Simulation summary

Within DFT-PBE, FeCoPtNi (Pmmm) (+1% biaxial strain in the (001) plane) is found to have a d_max from Co to its first coordination shell of 2.621 Å and an out-of-plane strain normal to (001) of -0.967 %.

Within DFT-PBEsol, AlCo₂Cu₂ (Imm2) (-1% uniaxial strain along [100]) is found to have a d_max from Co to its first coordination shell of 2.713 Å.

CoGe₄NiPd₂ (Pm) (at 12 GPa) was studied in DFT (LDA), where its d_max from Co to its first coordination shell equals 2.860 Å and its volume change equals -6.032 %.

Within DFT-PBE, B₄CoFe₃ (Pm) (-2.25% biaxial strain in the (001) plane) is found to have a d_max from Co to its first coordination shell of 2.159 Å and an out-of-plane strain normal to (001) of 2.616 %.

Co₂Ge₈Ni₃Pd₃ (Pm) (-0.8% biaxial strain in the (100) plane) was studied in DFT-PBE, where its d_max from Co to its first coordination shell equals 2.952 Å and its out-of-plane strain normal to (100) equals 0.848 %.

Within DFT-PBE, CoNi₃Si₄ (Pm) (+2% uniaxial strain along [010]) is found to have a d_max from Co to its first coordination shell of 2.357 Å and a mean transverse normal strain of -0.891 %.

CoMgO₂ (Cm) (+1% biaxial strain in the (100) plane) was studied in DFT-PBE, where its d_max from Co to its first coordination shell equals 2.013 Å and its out-of-plane strain normal to (100) equals -1.059 %.

CoNa₂O₄Sn (C2/m) (+1% biaxial strain in the (001) plane) was studied in DFT-r2SCAN, where its d_max from Co to its first coordination shell equals 2.198 Å and its out-of-plane strain normal to (001) equals -0.605 %.

Within DFT-PBEsol, Fe4CoPt2Ni (Cm) (-0.75% biaxial strain in the (001) plane) is found to have a d_max from Co to its first coordination shell of 2.601 Å and an out-of-plane strain normal to (001) of 0.908 %.

Within DFT-PBEsol, CoMnNi₂ (Pmmm) (-2.4% uniaxial strain along [100]) is found to have a d_max from Co to its first coordination shell of 2.465 Å and a mean transverse normal strain of 0.563 %.

Co₇Ge₇PtSi (Cm) (-3% biaxial strain in the (010) plane) was studied in DFT-PBEsol, where its d_max from Co to its first coordination shell equals 3.098 Å and its out-of-plane strain normal to (010) equals 5.470 %.

monoclinic CoGe (+1.6% biaxial strain in the (001) plane) was studied in DFT (LDA), where its d_max from Co to its first coordination shell equals 2.675 Å and its out-of-plane strain normal to (001) equals -0.982 %.

B₂CoNi (Pmn2₁) (-1% uniaxial strain along [100]) was studied in DFT-PBE, where its d_max from Co to its first coordination shell equals 2.137 Å and its mean transverse normal strain equals 0.335 %.

Hf2CoNi2Si4 (Imm2) (at 5 GPa) was studied in DFT-PBE, where its d_max from Co to its first coordination shell equals 2.602 Å and its volume change equals -3.810 %.

Co₂NiRh (Pmm2) (+2.4% uniaxial strain along [010]) was studied in DFT-PBE, where its d_max from Co to its first coordination shell equals 2.605 Å and its mean transverse normal strain equals -0.563 %.

RuRhCo2Al4 (Pmm2) was studied in DFT-PBEsol, where its d_max from Co to its first coordination shell equals 2.927 Å.